Simulation summary

Formula  Symmetry  System  Functional  Remark  Result
single-layer HfS2 stacked on polar single-layer CuInP2S6  -  √3×√3 on 1×1 cells, rotated by 30°, the polar layer strained to fit, the polar layer's dipole away from HfS2, which lies on its side without the Cu  rev-vdW-DF2  not checked against measurements; this method probably binds layers somewhat too strongly  interlayer binding energy 17.32 meV/Å²
4H-SiC  -  Pt interstitial (Pt_i), 4H polytype, charge +2, atom: Pt with 3 C at 1.84 to 2.15 Å and 4 Si at 2.19 to 2.55 Å, part of the defect  r2SCAN  -  Bader charge of Pt (ground state) -0.74 e
isolated Ru adatom on Ta(110) whose top layer contains Pb at a fraction of 1/4  -  -  transition-state theory on RPBE with r²SCAN+rVV10's prefactor  not checked against measurements; the added element's arrangement is assumed; the prefactor is assumed, and may be tenfold off  rate per path of exchange with a surface atom (25 °C) 2.7 s⁻¹; rate per path of exchange with a surface atom (100 °C) 680 s⁻¹; rate per path of exchange with a surface atom (250 °C) 380000 s⁻¹; rate per path of exchange with a surface atom (400 °C) 1.3e+07 s⁻¹
aminated monoclinic HfO2(001), with 3.8 bridging NH2 and 3.8 bridging OH per nm²  -  band of the symmetric Hf-N stretch of NH bonded to two Hf and Mo (mixed with the antisymmetric Hf-O stretch of O bonded to two Hf and Mo; one mode per cell) at the reacting site after the step N-H* + MoO2Cl2 → N-MoO2Cl* + HCl, 1.1 nm² cell  r²SCAN+rVV10  not checked against measurements; the product may have lower forms; less sure, as it couples to atoms that were held  infrared intensity (per cell, field normal to the surface) 1.0 km/mol
In-Ga-O in the amorphous phase (In:Ga at. ratio 1:1)  -  O atom (of a hydroxyl; neighbours In at 2.11 Å (which has 5 O), In at 2.18 Å (5 O), In at 2.27 Å (6 O); H at 0.995 Å; 0.99 Å from the defect) at interstitial H (charge -1; as a hydroxyl; nearest metals Ga at 2.3 Å, Ga at 2.6 Å, In at 2.6 Å, Ga at 2.7 Å and In at 2.7 Å)  r²SCAN ΔSCF  a learned potential made the glass; metals trap two of the electrons, and in HSE06 such forms are almost never as stable as charge +1; includes a lasting rearrangement of the glass; without the cell's charged background, about 0.2 eV higher per unit of positive charge  core-level O 1s binding-energy shift (relative to its element's mean in the defect-free film) 0.68 eV
dissociation of adsorbed MoP(PF3)2 into adsorbed Mo(PF3)2 and P on Mo/N-terminated β-Mo2N(001)  -  -  r²SCAN+rVV10//rev-vdW-DF2  this method puts whole depositions too far uphill  reaction energy (each species adsorbed separately) -0.36 eV
zinc-blende BN  -  complex formed by the B vacancy and a C-for-N substitution (VB–CN), charge -2, C3v symmetry, atom: the defect's C, with 3 B as neighbours  HSE06 at r²SCAN's lattice  -  single-atom (Einstein) wavenumber (stiffest axis, with all other atoms held) 977 cm-1
gaseous RuOCl2  -  name: dichlorooxoruthenium  G0W0@ωB97X-D3(BJ)//ωB97X-D3(BJ)  not checked against measurements; a ground state's spin is unsure  binding energy of occupied level 7 (counted from the highest, with levels of like energy grouped) 14.0 eV; binding energy of occupied level 8 (counted from the highest, with levels of like energy grouped) 15.9 eV; binding energy of occupied level 9 (counted from the highest, with levels of like energy grouped) 16.3 eV; binding energy of occupied level 10 (counted from the highest, with levels of like energy grouped) 16.6 eV; binding energy of occupied level 11 (counted from the highest, with levels of like energy grouped) 25.1 eV; binding energy of occupied level 12 (counted from the highest, with levels of like energy grouped) 30.6 eV
SiO2 film on (11-20)-oriented 4H-SiC  -  O atom (bonded to 2 Si at 1.62 to 1.65 Å with an angle of 118°; 4.5 Å from the defect's centre; 0.5 Å into the amorphous SiO2 from the interface) at an O vacancy (charge 0; 1.7 Å into the amorphous SiO2 from the interface) in a stack  HSE06 ΔSCF  atoms' shifts narrowly missed their lab check; one small model of the interface  core-level O 1s binding-energy shift (relative to the same atom without the defect) -0.01 eV
removal of one chlorine atom from an isolated HfCl4(PH3) molecule to leave HfCl3(PH3)  -  -  CCSD(T)//ωB97X-D3(BJ)  not checked against measurements  bond dissociation energy at 0 K 5.09 eV
ordered Hf0.5Zr0.5O2  Pc, No. 7  complex formed by a N-for-O substitution and a F-for-O substitution (NO–FO), polar orthorhombic phase, Hf and Zr in alternate (001) planes, charge +1, spin 1/2, on the O site with 1 Hf and 2 Zr at a mean 2.11 Å and the O site with 2 Hf and 1 Zr at a mean 2.11 Å, about C1 symmetry, nucleus: Hf with 5 O at 2.04 to 2.20 Å, 1 N at 2.17 Å and 1 F at 2.31 Å, 2.17 Å from the atom with the most spin  DD-PBE0 on HSE06 geometries  this charge is never the stable one  net spin on the atom (in its Voronoi cell) -0.007 electrons
clean Rh(111) surface  -  band of the antisymmetric deformation of CH3 bonded to O (2 modes per cell) at the reacting site before the step OMe* → O* + CH3* (earlier: OMe is adsorbed alone), 1.0 nm² cell  PBEsol  such values missed their lab check in r2SCAN+rVV10  harmonic wavenumber (intensity-weighted mean) 1399 cm-1